| Crystal | Theory | Remark | Result |
|---|---|---|---|
| magnesium fluoride (100) on top of potassium bromate (112̄0) | r2SCAN+rVV10 | - | work of separation (WoS) 0.571 J m-2; minimum interfacial distance 2.13 Å; interface dipole potential step ΔV 2.27 eV |
| bcc tungsten(110) on top of TiTc(110) | r2SCAN+rVV10 | - | work of separation (WoS) 6.97 J m-2; minimum interfacial distance 2.63 Å; interfacial contact potential 0.394 eV |
| rubidium chloride (100) on top of indium(I) iodide (010) | r2SCAN+rVV10 | - | work of separation (WoS) 0.258 J m-2; minimum interfacial distance 3.32 Å; interface dipole potential step ΔV -0.663 eV |
| tantalum disulfide (0001) on top of barium selenide (100) | r2SCAN+rVV10 | this method failed a lab check: work of separation | work of separation (WoS) 0.511 J m-2 |